Computed values

With r²SCAN, we obtain for Ge(Ga) in Zr-Ga-Bi compound Zr6GaBi in Pm-3 (substitution level 1/4) a substitution energy E_sub of -0.20 eV.
Calculations on V(B) (q = 0) (site 2 of 2) in BaBS3 in P1 (30-atom supercell, referenced to the pure elements) with r²SCAN yield a ΔEf of 2.89 eV.
Calculations on Lu(V) (5-fold site) in V2O5 (vanadium oxide) in P-1 (substitution level 1/8) with optB86b-vdW+U (remark: doubtful: the moment doesn't fit the electron count, so bands are partly filled on this k-mesh) yield a net spin magnetic moment per cell of 1.804 μB and a max. atomic spin moment ms of 0.820 μB.
Calculations on Ag3Ca3AsSb2 in P-62m with LDA (remark: doubtful: it includes the strain energy of another functional's geometry) yield a formation enthalpy of -0.73 eV atom⁻¹.
Calculations on Ta(Sn) in Sn2TiO4 (tin titanium oxide) in P4_2/mbc (substitution level 1/8) with HSE06 (remark: doubtful: it includes the strain energy of another functional's geometry) yield a substitution energy E_sub of 1.04 eV.
With r²SCAN, we obtain for In substituting for Ni in Ni2GeO4 in Fd-3m (1 in 8) (remark: doubtful: the moment doesn't fit the electron count, so bands are partly filled on this k-mesh) a calculated widest band gap in the vicinity of the Fermi level of 1.617 eV and a calculated gap between the highest occupied and lowest unoccupied levels of 0.000 eV.
Calculations on a (001)-oriented surface of Sc-Au-Ga compound ScAu8Ga2 in C2/m (film thickness 19.4 Å) with HISS yield an average DOS within approximately ±0.2 eV of the Fermi level of 0.216 states/eV per atom.
With mBEEF, we obtain for a (010)-oriented surface of Mo-Pt compound MoPt5 in Cmmm (film thickness 11.8 Å) an average DOS within approximately ±0.2 eV of the Fermi level of 1.221 states/eV per atom.
With r²SCAN, we obtain for TiRhAs (titanium rhodium arsenide) in Pnma (remark: doubtful: the average over energy may be far from the value at the Fermi level itself, and can even change the other way) an average DOS within approximately ±0.4 eV of the Fermi level of 0.406 states/eV per atom.
As measured, undoped Ti2MgO5 (Cmcm) has a band gap of 3.6 eV (298 K). Calculations on S(O) (next to 1 Mg and 3 Ti) in karrooite (Ti2MgO5) (substitution level 1/30) with HLE16 yield a calculated widest band gap in the vicinity of the Fermi level of 1.936 eV and a calculated gap between the highest occupied and lowest unoccupied levels of 1.936 eV.
Calculations on BaPtO3 (barium platinum oxide) in C2/m with MACE-MPA-0+D3(BJ) (machine-learned potential) yield an arithmetic mean of the Voigt and Reuss shear moduli of 31.17 GPa, an isotropic Young's modulus in the Voigt–Reuss–Hill (VRH) scheme of 82.80 GPa, a Poisson's ratio νH in the Hill approximation of 0.328, a polycrystalline P-wave velocity of 3.874 km/s, a polycrystalline transverse sound velocity of 1.960 km/s and a Debye temperature from elastic constants of 262.0 K.
Calculations on the (110) surface of CdGeN2 in I-42d (6.9 Å film) with r2SCAN+D3(BJ) yield an electron affinity of 4.46 eV.
Calculations on Zr(Pr) in PrRuSi (praseodymium ruthenium silicide) in P4/nmm (substitution level 1/8) with HSE06 yield an average DOS within approximately ±0.4 eV of the Fermi level of 0.568 states/eV per atom, a spin polarization near EF of 7.99 %, a net spin magnetic moment per cell of 15.88 μB and a max. atomic spin moment ms of 2.217 μB.
With optB88-vdW, we obtain for N substituting for C (site 3 of 6) in Sn3Si5C6Ge2 in R3m (16.7% N) an average DOS within approximately ±0.4 eV of the Fermi level of 0.212 states/eV per atom.
With HSE06, we obtain for S substituting for O in La4O in R-3m (1 in 7) (remark: doubtful: it includes the strain energy of another functional's geometry) a substitution energy E_sub of 1.17 eV.
Calculations on Sr10TeSSe8 in Cmmm with r2SCANh (remark: doubtful: it includes the strain energy of another functional's geometry) yield a ΔE_mix vs. I4/mmm Sr5SSe4 and I4/mmm Sr5TeSe4 of 4.405 meV atom⁻¹.